{"formula": "Ta4Nb2MoW5", "sg": "I4mm", "xc": "PET-OMat-S (machine-learned potential)", "volume [Å³/atom]": 17.1}